Ag1 Pt1 Zr4 in P4/mmm
functional: rMS-RPBEl
E_form: -0.45 eV atom⁻¹

Nb1 Si1 Ti1 in I4/mmm
functional: PBEsol
E_form: -0.68 eV atom⁻¹